Calculated properties

According to r2SCAN, orthorhombic Mo5InB5 in Cmcm, orthorhombic has a formation energy per atom of -0.4 eV/atom.
According to r2SCAN, orthorhombic RbTa2S4 in Pmmn, orthorhombic has an average volume per atom of 24 Å3/atom.